Simulation summary

Formula & Space group & Case & Functional & Mean surface energy [J/m²] & Mean tensile surface stress averaged over directions [N/m] \\
\hline
NdAuSn intermetallic & P6$_{3}$mc & (10-12) facet, outermost layer Au, subsurface Sn and 2 Nd and, on the other side, outermost layer Sn, subsurface Au and 2 Nd & DFT-r2SCAN & 1.00 & 1.0 \\
Nb7B6C3 & Cmmm & (021) surface, ending in Nb over C and, on the other side, ending in Nb over Nb & DFT-r2SCAN & 3.45 & 1.8 \\